We ran HSE06 hybrid DFT on Na2ReBr6 in P21/c and found that its calculated least direct gap is 2.76 eV and its calculated band gap with spin-orbit coupling is 2.54 eV.
We ran r2SCAN+rVV10 on orthorhombic thorium platinum carbide (Th6PtC4) in No. 63 and found that its free path beyond which half of the heat is carried at 300 K by the Boltzmann equation in r2SCAN is 19.9 nm, its share of the heat-carrying phonons' scattering that is by four-phonon collisions at 300 K by the Boltzmann equation in r2SCAN is 6.6 % and its rise in the lattice thermal conductivity in r2SCAN with dispersion forces at 300 K with one isotope of each element is 0.07 %.
When tetragonal Cr-Ru compound Cr2Ru in No. 139 (gap: HSE06) is calculated with Meep, on PBEsol, the mask's difference in best focus between two pitches is 14.8 nm and the contrast of the mask's dense lines is 91.2 %.
When hexagonal Cu-Zn compound CuZn5 in No. 189 is calculated with r2SCAN+rVV10, the density is 8.18 g/cm³, the energy above competing phases is -1 meV/atom, the cohesive energy is 2.16 eV/atom and the states at Fermi level is 0.16 per eV per atom.
We ran r2SCAN meta-GGA on the (113) facet of orthorhombic Pd-Cd compound PdCd6 in No. 63 and found that its work function is 4.02 eV.
When anti-Ruddlesden–Popper Ca4As2O in I4/mmm is calculated with r2SCAN meta-GGA, the density is 3.42 g/cm³, the energy above competing phases is -51 meV/atom and the cohesive energy is 4.37 eV/atom.
When orthorhombic magnesium cadmium zinc selenide (Mg2CdZn2Se5) in No. 36 is calculated with r2SCAN+rVV10, the bulk modulus is 57 GPa.
We ran r2SCAN meta-GGA on tetragonal scandium niobium germanide (ScNbGe) in No. 139 and found that its volume is 18.9 Å³/atom.
We ran HSE06 hybrid DFT on rhombohedral ordered Hg0.5Zn0.5S in No. 160 and found that its volume is 22.8 Å³/atom.
When monoclinic bismuth scandium oxide (BiScO4) in No. 13 (temperature: 300) is calculated with HSE06 hybrid DFT, the lattice thermal conductivity along c at 300 K by the Boltzmann equation in HSE06 is 12.88 W/(m K).
We ran r2SCAN meta-GGA on CuPdO2 in Pmmm and found that its energy of formation is -0.66 eV/atom.
When the (10-10) facet of hexagonal Sc-Mg-Pd compound Sc3Mg2Pd3 in No. 193 is calculated with r2SCAN meta-GGA, the work function is 3.98 eV.
We ran evGW0 on Pb(BF4)Cl in Pmn21 and found that its calculated band gap is 7.20 eV.
We ran r2SCAN meta-GGA on tetragonal CuIn2PS2 in No. 119 and found that its density is 4.74 g/cm³, its energy above competing phases is 16 meV/atom and its cohesive energy is 3.53 eV/atom.
We ran r2SCAN meta-GGA on Sm2MgSe4 in Fd-3m and found that its highest vibration at Γ, without the longitudinal shift is 240 cm⁻¹, its share of the strongest infrared line in the strength of all is 49 %, its strength of the strongest infrared line is 1103 km/mol per formula unit and its strength per volume of all the infrared lines is 11.00 km/mol per Å³.
We ran strained cells' stresses (r2SCAN) on CsLiZnS2 in I-4m2 and found that its longitudinal modulus, as AMSET was given it is 64 GPa.